## Ca3Ce2TiAs6 [C2/m, #12]
r2SCAN results
volume: 24.8 A^3/atom

## C34H24N6O10Zn2 [P-1, #2]
r2SCAN+rVV10 results
volume: 9.8 A^3/atom

## UNTe [P4/nmm, #129]
r2SCAN results
CIELAB lightness: 72
redness (a*): -1
CIE 1976 b* coordinate: 4
C* value in CIELAB color space: 4

## La6IrPt2Br3 [C2/m, #12]
r2SCAN+rVV10 results
calculated band gap Eg: 0.00 eV

## TaW3Mo4 [Pmmm]
r2SCAN results
rigidity modulus: 133 GPa
elastic modulus: 346 GPa
Poisson's coefficient ν: 0.30
ρ: 14.5 g/cm³
bulk modulus: 282 GPa
elastic anisotropy (universal index): 0.17

## ScAu8Ga2 [P-1, #2]
r2SCAN results
average Bader volume per Sc atom: 10.3 Å3
average Bader volume per Au atom: 19.5 Å3
average Bader volume per Ga atom: 12.6 Å3

## ScHf2B6 [P6/mmm]
r2SCAN results
plasma frequency ωp: 5.44 eV
RMS Fermi velocity: 8.60 ×10⁵ m/s
bulk resistivity × electron mean free path: 14.4 ×10⁻¹⁶ Ω m²
minimum plasma frequency: 5.18 eV
maximum plasma energy ħω_p: 5.57 eV
resistivity × MFP along the best axis: 13.6 ×10⁻¹⁶ Ω m²

## HfFePt2 [P4/mmm, #123]
r2SCAN results
average Bader volume per Hf atom: 11.8 Å3
average Bader volume per Fe atom: 11.7 Å3
average Bader volume per Pt atom: 19.1 Å3

## Ho2NiSn6 [Cmmm, #65]
r2SCAN results
density of states at the Fermi energy: 0.31 per eV per atom

## ordered Hf0.5Ti0.5S2 [P2/m, #10]
HSE06 results
calculated band gap Eg: 1.13 eV

## HoAlTeO6 [P-31c, #163]
r2SCAN shifted to the HSE06 gap results
remark: 4f levels left out
direct absorption edge (α = 1 μm⁻¹): 5.90 eV
calculated absorption threshold measured from the band-gap energy: 0.31 eV
direct absorption edge (α = 10 μm⁻¹): 6.19 eV
direct-transition absorption coefficient α(589 nm): 0.00 per μm
limiting efficiency of a 0.5-micrometre-thick solar cell based on the direct absorption spectrum: 0.0 %

## Pt4AuSe8 [F-43m, #216]
r2SCAN results
volume: 23.0 A^3/atom